Calculated properties

crystal, symmetry, case, theory, remark, result
O interstitial near the amorphous ZrO2/amorphous Al2O3 interface, -, "5.3 Å into the amorphous ZrO2 from interface 1, bonded to 3 Zr at charge +2, bonded to 3 Zr at charge -2", HISS, one site in one model; a metastable level in HSE06; the defect moves or rebonds away from this site; not converged with the cell's size; its depth differs with its charge; the same calculation in HSE06 missed its lab check, "E(+2/+1) − E_V, with E_V of amorphous ZrO2 1.29 eV"
N on Si's site near the interface of pseudomorphic Si0.5Ge0.5 on Si(001), -, 3.1 Å into the Si from interface 1, r2SCAN, one site in one model; the same calculation in HSE06 missed its lab check, (0/-1) charge transition level above the VBM of Si0.5Ge0.5 0.17 eV
β-Si3N4(0001) with 6.0 OH and 6.0 NH per nm², -, "reaction O-H* + InMe3 → O-InMe2* + CH4 (first ligand exchange), 1.50 nm² cell", transition-state theory on HSE06-D3(BJ)//r²SCAN+rVV10, r2SCAN+rVV10 missed its lab check on barriers, log10 of the gas-surface reaction rate per available site (s⁻¹) at a reactant partial pressure of 1 Torr and 100 °C 4.2; log10 of the gas-surface reaction rate per available site (s⁻¹) at a reactant partial pressure of 1 Torr and 200 °C 3.5; log10 of the gas-surface reaction rate per available site (s⁻¹) at a reactant partial pressure of 1 Torr and 300 °C 3.1; log10 of the gas-surface reaction rate per available site (s⁻¹) at a reactant partial pressure of 1 Torr and 400 °C 2.8; log_10 k(100 °C) for barrier crossing by the adsorbed reactant (k in s⁻¹) 5.9; log_10 k(200 °C) for barrier crossing by the adsorbed reactant (k in s⁻¹) 7.5
Ge(111) covered by 1 ML H (one per top Ge atom), -, "etch step (*Ge)SiH2(OH) + H(g) → *Ge• + SiH3(OH)(g) (H• breaking the last Si-Ge back bond, from the Si side), 1.25 nm² cell", HSE06-D3(BJ)//r²SCAN+rVV10 with a CCSD(T) cluster correction, this method missed its lab check on barriers; no saddle was found; semilocal DFT tends to lower or remove radicals' barriers, overall activation barrier including product desorption (maximum energy increase from any state to a subsequent one) 0.28 eV
amorphous ternary oxide containing gallium and zinc in a mole ratio of 5 to 1, -, "O atom (bonded to 3 Ga; 2.83 Å from the defect) at an O vacancy holding one H (charge +1; as H on metal; the missing O was bonded to 3 Ga; nearest metals Ga at 1.8 Å, Ga at 2.3 Å, Ga at 3.1 Å, Zn at 3.1 Å and Ga at 3.5 Å)", r2SCAN, such values missed their lab check; a learned potential made the glass, ¹⁷O quadrupole coupling constant (C_Q) 5.89 MHz; asymmetry η_Q of the quadrupole coupling tensor 0.10
SiCl4(a) → SiCl3(a) + Cl(a) on Si-terminated Mo3Si(110) predosed to a coverage of 7.4 Br atoms/nm², -, 1.35 nm² cell, harmonic transition-state theory on r²SCAN+rVV10//rev-vdW-DF2, "the same calculation in rev-vdW-DF2 missed its lab check on clean surfaces' barriers; the saddle has no imaginary mode on a rigid slab; the layer rearranges into a higher form than its reference, and a lower one may exist; a lower path may have been missed; may be too fast, as any rise to the separated fragments isn't counted", "log₁₀ of the forward rate constant k_f (s⁻¹) at 200 °C -17.1; log₁₀ of the forward rate constant k_f (s⁻¹) at 300 °C -12.1; log₁₀ of the forward rate constant k_f (s⁻¹) at 400 °C -8.5; log10 of the reactive sticking coefficient at 300 °C, neglecting site blocking by the layer -24.9"
MgZnO2, "Pmc2_1, no. 26", "Pb_Mg defect, an ordered alloy", r2SCAN, -, "closest lead–oxygen distance, charge state +2 2.06 Å; off-centre displacement of the Pb atom at charge +2 0.07 Å; closest lead–oxygen distance, charge state 0 2.28 Å; off-centre displacement of the Pb atom at charge 0 0.17 Å"
the reaction HCl* → Cl* + H* on Si-terminated CoSi2(111) precovered with 9.9 Cl per nm², -, 1.12 nm² cell, harmonic transition-state theory on r²SCAN+rVV10//rev-vdW-DF2, the same calculation in rev-vdW-DF2 missed its lab check on clean surfaces' barriers; the layer has a lower arrangement that the search missed; the surface itself rearranges; counts from the reactant's rearranged layer; may include a further rebuilding of the surface, "log10 of the reactive sticking coefficient at 300 °C, neglecting site blocking by the layer -10.5"